Computed values

compound	system	theory	remark	result
Zr on the Hf sublattice at the 180° domain boundary on (100) in polar orthorhombic Hf₀.₅Zr₀.₅O₂ (Pca2_1, No. 29)	with the tetragonal pattern reversed and the polar layers in register, cations ordered in planes that alternate along c, charge 0, defect at (0, 0, 0) of the non-polar parent's cell, one defect per 51 Å² of wall, wall moving with oxygen crossing the cation plane	PBEsol on r²SCAN+rVV10 geometries	not checked against measurements	energy barrier for the DW to step through the point defect, easy direction of motion 0.072 eV; barrier to the wall stepping through the defect in the less favourable direction 0.088 eV; ΔE_barrier for the DW to pass the defect, overall, easier direction 0.143 eV; largest overall uphill energy for the domain wall to get past the defect, harder of the two directions 0.148 eV; clean-wall barrier for an equal wall area 0.116 eV
O vacancy at the 180° domain wall on (010) in polar orthorhombic (Pca2₁) HfO₂	tetragonal mode preserved across the wall, polar layers in registry, charge state 0, defect at (0.25, 0.75, 0.25) in the nonpolar parent cell, 3-fold coordinated O site, one defect per 53 Å² of wall, wall motion with O remaining inside its cation tetrahedron	PBEsol on r²SCAN+rVV10 geometries	not checked against measurements	energy barrier for the DW to step through the point defect, easy direction of motion 0.128 eV; barrier to the wall stepping through the defect in the less favourable direction 0.128 eV; ΔE_barrier for the DW to pass the defect, overall, easier direction 0.296 eV; largest overall uphill energy for the domain wall to get past the defect, harder of the two directions 0.297 eV; clean-wall barrier for an equal wall area 0.234 eV
Fe substituting for Ga at the 180° domain wall on (10-10) in wurtzite GaN	IDB* boundary (zigzag), defect carrying charge 0, sheet density of one defect per 99 Å², wall translated with a flat profile	r²SCAN on r²SCAN+rVV10 geometries	not checked against measurements	energy barrier for the DW to step through the point defect, easy direction of motion 3.223 eV; barrier to the wall stepping through the defect in the less favourable direction 3.287 eV; ΔE_barrier for the DW to pass the defect, overall, easier direction 3.490 eV; largest overall uphill energy for the domain wall to get past the defect, harder of the two directions 3.494 eV; clean-wall barrier for an equal wall area 3.418 eV
Al on the Hf sublattice at the 180° domain boundary on (010) in polar orthorhombic Hf₀.₅Zr₀.₅O₂ (Pca2_1, No. 29)	with the tetragonal pattern kept and the polar layers in register, cations ordered in planes that alternate along c, at -2% biaxial strain across the polar axis, charge -1, defect at (0, 0, 0) of the non-polar parent's cell, one defect per 53 Å² of wall, wall moving with oxygen staying in its cation tetrahedron	HSE06 on r²SCAN+rVV10 geometries	not checked against measurements; the periodic cell distorts the wall's potential step; a lower state, in which the wall leaves or distant rows reverse, isn't counted; corrected for a drift in the clean cell's energy; uncorrected for its images' field, which can attract the wall	energy barrier for the DW to step through the point defect, easy direction of motion 0.116 eV; barrier to the wall stepping through the defect in the less favourable direction 0.316 eV
Sc substituting for Al at the 180° domain wall on (21-30) in wurtzite AlN	-2% biaxial basal-plane strain, IDB* whose step shifts kinks spaced 2½ cells apart, defect in charge state 0, 81 Å² of boundary per defect	r²SCAN on r²SCAN+rVV10 geometries	not checked against measurements	energy barrier for the DW to step through the point defect, easy direction of motion 1.081 eV; barrier to the wall stepping through the defect in the less favourable direction 1.096 eV; ΔE_barrier for the DW to pass the defect, overall, easier direction 1.361 eV; largest overall uphill energy for the domain wall to get past the defect, harder of the two directions 1.380 eV; clean-wall barrier for an equal wall area 1.248 eV
N on the O sublattice at the 180° domain boundary on (010) in polar orthorhombic Hf₀.₅Zr₀.₅O₂ (Pca2_1, No. 29)	wall propagation with each O staying in its own cation tetrahedron, tetragonal mode unflipped, zero polar-layer shift, (001)-layered cations, defect charge -1, 4-fold O site at (0.25, 0.25, 0.25) of the nonpolar prototype cell, areal defect density 1/(53 Å²)	PBEsol on r²SCAN+rVV10 geometries	not checked against measurements; uncorrected for its images' field, which can attract the wall	energy barrier for the DW to step through the point defect, easy direction of motion 0.102 eV; barrier to the wall stepping through the defect in the less favourable direction 0.322 eV; ΔE_barrier for the DW to pass the defect, overall, easier direction 0.347 eV; largest overall uphill energy for the domain wall to get past the defect, harder of the two directions 0.361 eV
As in place of N at the 180° domain wall on (10-10) in wurtzite AlN	the zigzag inversion boundary IDB*, charge 0, one defect per 185 Å² of wall, wall moving held flat	HSE06 on r²SCAN+rVV10 geometries	not checked against measurements	energy barrier for the DW to step through the point defect, easy direction of motion 5.833 eV; barrier to the wall stepping through the defect in the less favourable direction 5.897 eV; ΔE_barrier for the DW to pass the defect, overall, easier direction 5.997 eV; largest overall uphill energy for the domain wall to get past the defect, harder of the two directions 6.045 eV; clean-wall barrier for an equal wall area 5.947 eV
La in place of Hf at the 180° domain wall on (110) in polar orthorhombic (Pca21) Hf0.5Zr0.5O2	with the tetragonal pattern reversed and the polar layers in register, cations ordered in planes that alternate along c, charge -1, defect at (0.5, 0.5, 0) of the non-polar parent's cell, one defect per 74 Å² of wall, wall moving with oxygen crossing the cation plane	HSE06 on r²SCAN+rVV10 geometries	not checked against measurements; depends on the cell's width; uncorrected for its images' field, which can attract the wall	energy barrier for the DW to step through the point defect, easy direction of motion 0.188 eV; barrier to the wall stepping through the defect in the less favourable direction 0.654 eV; ΔE_barrier for the DW to pass the defect, overall, easier direction 0.614 eV; largest overall uphill energy for the domain wall to get past the defect, harder of the two directions 0.697 eV
Hf substituting for Ga at the 180° domain wall on (21-30) in wurtzite GaN	stepped IDB* (a kink each 2½ cells), propagating through movement of those kinks, net defect charge +1, one defect in each 87 Å² of wall	r²SCAN on r²SCAN+rVV10 geometries	not checked against measurements; uncorrected for its images' field, which can attract the wall	energy barrier for the DW to step through the point defect, easy direction of motion 0.805 eV; barrier to the wall stepping through the defect in the less favourable direction 0.810 eV; ΔE_barrier for the DW to pass the defect, overall, easier direction 1.247 eV; largest overall uphill energy for the domain wall to get past the defect, harder of the two directions 1.271 eV